crystal & case & functional & remark & result \\
\hline
H-terminated GaN(0001) apart from the reaction site & reaction GaCl3(g) + NH2* → NH(GaCl2)* + HCl(g) (exchange with a surface group; the two bonds swap partners) at a surface Ga atom, θ(H) = 3/4, H adsorbed on a neighbouring Ga atom, in-plane cell area 1.05 nm² & HSE06-D3(BJ)//r²SCAN+rVV10 & not checked against measurements; the surface rearranged as it relaxed & reactant adsorption energy (negative if bound) -2.65 eV; energy of reaction between isolated reactants and isolated products -0.55 eV; reaction energy ΔE, separated reactants → adsorbed products (before desorption) -0.93 eV; ΔE$_{des}$ of the gaseous product 0.38 eV \\
F-terminated m-HfO$_{2}$($\bar{1}$11) (18.3 F nm⁻²) & ligand transfer F* + TiCl4 → Cl* + TiFCl3, which hands Cl to a top Hf atom (originally bonded to 5 F and 3 O), surface unit cell of 1.31 nm² & ωB97M-V//r²SCAN+rVV10 & not checked against measurements; the starting site has a lower form; the surface is metastable, as it has a lower form & reactant adsorption energy before reaction (negative means binding) -0.81 eV; reaction energy before product desorption, relative to the separated reactants -0.49 eV \\
Si(111) with one F bonded to every outermost Si atom & etch step (*Si)3Si• + C2F6(g) → (*Si)3SiF + CF3(CF2)(g) (the dangling bond taking F from C2F6), surface unit cell of 1.15 nm² & RPBE//r²SCAN+rVV10 & not checked against measurements & reactant adsorption energy before reaction (negative means binding) 0.18 eV; E$_{rxn}$, isolated reactants to isolated products -0.38 eV; reaction energy before product desorption, relative to the separated reactants -0.23 eV; energy change on desorption of the gaseous product -0.15 eV \\
OH-terminated SiO$_{2}$(101) (α-cristobalite, single silanols, 4.9 OH nm⁻²) & etch step (*CH2)(*O)2SiF + HF(g) → (*CH2)(*O)SiF2 + *OH (HF breaking the Si-O back bond; CH2 in place of one of the site's O neighbours), 1.63 nm² supercell & HSE06-D3(BJ)//r²SCAN+rVV10 with a CCSD(T) cluster correction & not checked against measurements & E$_{ads}$ of the reactant (negative if bound) -0.68 eV; energy change on forming the product from the separated reactants 0.23 eV \\
bare anatase TiO2(101) & etch step SF6(g) → F (on 1 Ti) + SF5 (on 1 O) (SF6 breaking its S-F bond), 1.16 nm² cell & r²SCAN+rVV10 & not checked against measurements & reactant adsorption energy before reaction (negative means binding) -0.36 eV; energy of the product relative to the separated reactants -1.31 eV \\
hydrogen-terminated germanium (111) with one Ge-H bond per top-layer atom & etch step (*Ge)3GeF + H2O(g) → (*Ge)2GeF(OH) + *GeH (H2O breaking the Ge-Ge back bond), 1.25 nm² supercell & HSE06-D3(BJ)//r²SCAN+rVV10 & not checked against measurements & E$_{ads}$ of the reactant (negative if bound) -0.30 eV; energy change on forming the product from the separated reactants 0.69 eV \\
unpassivated, adsorbate-free Si(001) surface, 2×1 & reaction PH3(g) → PH2* + H* (dissociative adsorption) at neighbouring atoms of two dimers in one row (bare Ge and bare Ge), surface cell area 2.36 nm² & rev-vdW-DF2//r²SCAN+rVV10 & not checked against measurements; the adsorbed state is at another site & reactant adsorption energy (negative if bound) -1.12 eV \\
monolayer MoS2, with one top S in 16 missing & etch step HCl(g) → Cl (on 1 Mo) + H (on 2 Mo) (HCl splitting its H-Cl bond, starting over Mo and S), 1.40 nm² cell & HSE06-D3(BJ)//r²SCAN+rVV10 & not checked against measurements & reactant adsorption energy before reaction (negative means binding) -0.34 eV; energy of the product relative to the separated reactants -0.25 eV \\
(0001) surface of β-Si$_{3}$N$_{4}$ terminated by NH$_{2}$ (6.0 nm⁻²) and NH (6.0 nm⁻²) & etch step (*N)2(*NH)Si(SH) + HF(g) → (*N)2SiF(SH) + *NH2 (HF breaking the Si-N back bond (to *NH)), 1.50 nm² supercell & rev-vdW-DF2//r²SCAN+rVV10 & not checked against measurements & E$_{ads}$ of the reactant (negative if bound) -0.69 eV; energy change on forming the product from the separated reactants 1.35 eV \\
hydroxylated α-Al$_{2}$O$_{3}$(0001) with 15.3 bridging OH/nm² & reaction O-SiMe2(NMe2)* + H2O → O-SiMe2(OH)* + HNMe2 (co-reactant's ligand exchange; following O-H* + SiMe2(NMe2)2 → O-SiMe2(NMe2)* + HNMe2; the grafted Si is bonded to one O of the surface), surface cell area 1.37 nm² & HSE06-D3(BJ)//r²SCAN+rVV10 & not checked against measurements & reactant adsorption energy (negative if bound) -0.64 eV; energy of reaction between isolated reactants and isolated products -0.33 eV; best-site reaction energy including product desorption, from separated reactants to separated products (best of the sites found) -0.49 eV; reaction energy ΔE, separated reactants → adsorbed products (before desorption) -0.89 eV; ΔE$_{des}$ of the gaseous product 0.56 eV \\
β-ZrF$_{4}$(100) with one added ZrF$_{4}$ unit & ligand transfer F* + SiHCl(CH3)2 → Cl* + SiHF(CH3)2, which hands Cl to the added Zr atom (originally bonded to 6 F), surface unit cell of 1.54 nm² & HSE06-D3(BJ)//r²SCAN+rVV10 & not checked against measurements & reactant adsorption energy before reaction (negative means binding) -0.68 eV; E$_{rxn}$, isolated reactants to isolated products -0.10 eV; reaction energy before product desorption, relative to the separated reactants -0.93 eV; energy change on desorption of the gaseous product 0.83 eV \\
4H-SiC(0001), with one OH on each top Si atom & reaction O-H* + Hf(NMe2)4 → O-Hf(NMe2)3* + HNMe2 (first ligand exchange), surface cell area 0.98 nm² & HSE06-D3(BJ)//r²SCAN+rVV10 & not checked against measurements; on the hexagonally stacked one of this polytype's two terraces & reactant adsorption energy (negative if bound) -0.85 eV; best-site reaction energy including product desorption, from separated reactants to separated products (best of the sites found) -2.03 eV \\
bare MgO(100) & reaction SiMe3(NMe2) → SiMe3* + NMe2* (dissociative adsorption), 1.41 nm² cell & RPBE//r²SCAN+rVV10 & not checked against measurements & reactant adsorption energy (negative if bound) 0.57 eV; E(product) − E(separated reactants) 1.97 eV \\
bare Si$_{0.25}$Ge$_{0.75}$(001)-2×1 surface, epitaxially strained to silicon (−3.0%) & reaction PH3(g) → PH2* + H* (dissociative adsorption) at the two atoms of one dimer (bare Si and bare Si), surface cell area 2.36 nm² & rev-vdW-DF2//r²SCAN+rVV10 & not checked against measurements; one random arrangement of the alloy & reactant adsorption energy (negative if bound) -1.01 eV; E(product) − E(separated reactants) -1.99 eV \\
H-covered AlN(0001)-2×2 with N adatoms & reaction NH2(g) + H* → NH3(g) (abstraction by a radical) at a surface N adatom, 1.00 nm² cell & ωB97M-V//r²SCAN+rVV10 & not checked against measurements; the surface has already gained unpaired spins & reactant adsorption energy (negative if bound) -1.83 eV \\
H-passivated Si(001)-2×1, except at the reaction site, with a single As atom in the closest non-bonded top-layer site of the same type & reaction SiHCl3(g) → SiHCl2* + Cl* (dissociative adsorption) at the two atoms of one dimer (bare Si and bare Si), As site unoccupied by H, 2.36 nm² periodic cell & RPBE//r²SCAN+rVV10 & not checked against measurements & reactant adsorption energy (negative if bound) 0.12 eV; E(product) − E(separated reactants) -1.59 eV \\
mixed-dimer (2×4) reconstruction of otherwise bare GaP(001) & reaction PH3(g) + CH3* → PH2* + CH4(g) (exchange with a surface group; the molecule's H atom bonds to the surface group's C atom, and the rest of the molecule stays on the surface) at a surface Ga atom, neighbouring P atom carrying H, lateral cell area 2.36 nm² & RPBE//r²SCAN+rVV10 & not checked against measurements & reactant adsorption energy (negative if bound) -0.14 eV; energy of reaction between isolated reactants and isolated products -0.66 eV; reaction energy ΔE, separated reactants → adsorbed products (before desorption) -0.59 eV; ΔE$_{des}$ of the gaseous product -0.07 eV \\
fluorinated β-Ga$_{2}$O$_{3}$(010) with 11.6 F/nm² & ligand transfer F* + AlCl(CH3)2 → CH3* + AlFCl(CH3), which hands CH3 to a top Ga atom (originally bonded to 3 F and 2 O; already with 1 CH3 in place of as many F), surface unit cell of 1.37 nm² & RPBE//r²SCAN+rVV10 & not checked against measurements; the surface is metastable, as it has a lower form & reactant adsorption energy before reaction (negative means binding) -0.24 eV; reaction energy before product desorption, relative to the separated reactants 0.53 eV \\